First-principles data

formula; symmetry; case; method; theoretical maximum gap around the Fermi energy [eV]; theoretical ε(lowest unoccupied) − ε(highest occupied) [eV]
La2Zr2O7 pyrochlore; -; Au-on-Zr substitution (Au_Zr), substitution level 1/8; OFR2; 1.520; 0.371
InGa2AlAs4; Pmm2; Cd substituting for In, 1 in 4; PBEsol; 0.263; 0.000